ωB97X-D3(BJ) run on gaseous SnH3Cl⁻, doublet, anion of: chlorotrihydridotin finished: maximum H–Sn–H valence angle = 103 °